Simulation summary

Formula & Space group & System & Theory & Remark & Result \\
\hline
gas-phase reaction Hf(SH)4 → Hf(SH)3 + SH & - & - & a collision-limit estimate on ωB97M(2)//PBE0-D3(BJ) & not checked against measurements & log₁₀ of the upper-bound high-pressure-limit rate coefficient in s⁻¹ at 200 °C -25.6; log₁₀ of the upper-bound high-pressure-limit rate coefficient in s⁻¹ at 300 °C -17.9; log₁₀ of the upper-bound high-pressure-limit rate coefficient in s⁻¹ at 400 °C -12.5 \\
gas-phase reaction Hf(CH3)2Cp2 + cyclo[CH2SiH2CH2SiH2] → Hf(CH2SiH2CH2SiH2CH3)(CH3)Cp2 & - & second reactant: a molecular model of a carbosilane ring of two Si; surface modeled: a low-k organosilicate & ωB97X-D3(BJ) & another of the model's groups binds in the highest saddle, which may lie too low & activation entropy ΔS‡ at 298 K and 1 bar for the singlet pathway from isolated reactants -226.6 J/(mol K); zero-point energy of the singlet transition state relative to the separated reactants 19.0 kJ/mol \\
HfO2 (polar orthorhombic Pca2₁) doped with Sr on 3.12% of the cation sublattice and charge-balanced by vacancies on 1.56% of O sites & - & (111) thin film, in-plane biaxial strain -2%, one Hf31SrO63 quasirandom supercell, homogeneous ferroelectric switching with the path passing through the tetragonal polymorph & PBEsol & not checked against measurements; the tetragonal structure is distorted & energy barrier for polarization reversal 54.8 meV per formula unit; end-point energy difference of the switching path (final minus initial) at fixed dopant arrangement 37.1 meV per formula unit; P_s along c (ΔP/2) 53.2 μC/cm2 \\
initially bare Ni(110), after adsorbing 23.6 H per nm² & - & 0.68 nm² cell & r2SCAN+rVV10 & from a provisional projection; its electronic state is in doubt & mean ICOHP in the starting surface of the nickel–nickel back bonds that remain intact, surface Ni subsequently bonded to 2 added H -1.05 eV; post-modification mean ICOHP of surviving Ni-Ni back bonds at surface Ni bonded to 2 added H -0.90 eV \\
CH3F adsorbed on Si-terminated TaSi2(10-12) & - & - & RPBE//rev-vdW-DF2 & the same calculation in rev-vdW-DF2 missed its lab check & chemisorption or physisorption energy (negative if bound) 0.06 eV; reaction energy to form it from the gases CH4, HF and H2 1.27 eV \\
AlN(10-10) surface with each top-layer Al capped by one NH2 and each top-layer N by one H & - & band of the symmetric N-H stretch of weakly hydrogen-bonded NH2 bonded to Al (6 modes per cell) at the reacting site before the step N-H* + HfCl4 → N-HfCl3* + HCl, slab model with a cell area of 0.9 nm² & r2SCAN+rVV10 & - & lowest harmonic frequency in the band 3444 cm^-1; highest harmonic frequency in the band 3458 cm^-1 \\
Mo & Im-3m & S bound to a monovacancy, equilibrated vacancies, P_S2 = 1 bar, provided no compound phase forms & r2SCAN+rVV10 on rescaled r2SCAN geometries & not checked against measurements & log10 of the sulfur solubility (atoms per host atom) at 100 °C -11.6; log10 of the sulfur solubility (atoms per host atom) at 400 °C -7.9; log10 of the sulfur solubility (atoms per host atom) at 800 °C -6.1 \\
SnS-structured monolayer GeS & - & armchair-direction strain of -2%, laterally clamped, geometry optimization from a polar state & r2SCAN+rVV10 & not checked against measurements & a_armchair 4.504 Å; lattice constant along the zigzag direction 3.535 Å; distance between the top and bottom atomic planes 2.61 Å; polar displacement of the metal atoms along the armchair direction 0.643 Å; 2D polarisation P_∥ parallel to the layer 540 pC/m; Z_eff per metal atom over its polar displacement 4.2 e \\
O vacancy holding one H in amorphous In-Zn oxide (In:Zn = 5:1) & - & total charge -1, r(H–In)₁ = 1.91 Å, r(H–In)₂ = 1.98 Å, r(H···O) = 2.52 Å to the nearest O & r2SCAN & a learned potential made the glass; this method's wavenumbers just missed their lab check & ω_max of H (harmonic) 1328 cm^-1; net Bader charge of H -0.45 e \\
the reaction CHOH* → HCO* + H* on Al-terminated RuAl(100) & - & - & harmonic transition-state theory on r2SCAN+rVV10//rev-vdW-DF2 & the same calculation in rev-vdW-DF2 missed its lab check on barriers & log10 k_fwd (s⁻¹) at 200 °C 7.1; log10 k_fwd (s⁻¹) at 300 °C 8.1; log10 k_fwd (s⁻¹) at 400 °C 8.8; 300 °C reverse rate constant per site at unit coverages, log10(k/s⁻¹) 2.9 \\
wurtzite Al0.83Sc0.17N with La on 12.5% of the cation sites & - & stress-free, one quasi-random Al34Sc8La6N48 cell, lowest unconstrained path found for polarization reversal in 48 formula units & PBEsol & not checked against measurements & energy barrier for polarization reversal 24.7 meV per formula unit \\
clean copper (111) surface & - & reaction Ru(EtCp)2 → C14H17Ru* + H* (by C-H scission; Ru(EtCp)2 = bis(ethylcyclopentadienyl)ruthenium) at a full inhibitor layer of hexafluoroacetylacetone (enol) (bound by Hhfac → C5HO2F6* + ½ H2; 2.7 per nm²), less one molecule per cell,, 1.48 nm² periodic slab model & rev-vdW-DF2//r2SCAN+rVV10 & not checked against measurements; the inhibitors move aside, over an unknown barrier & reaction energy before product desorption, relative to the separated reactants -0.32 eV \\